First-principles data

HgBr2, sheet / GGA-PBE / ionization potential (IP) 7.1 eV
ZnGeI<sub>4</sub>, atomically thin sheet / PW91 / ionization potential (IP) 5.6 eV
MoSSe, atomically thin sheet, +0.75% uniaxial strain in its plane, at right angles to a shortest lattice vector / GGA-PBEsol (remark: doubtful) / ionization potential (IP) 6.1 eV
GeSe, atomically thin sheet / HSE06@PBE / ionization potential (IP) 4.7 eV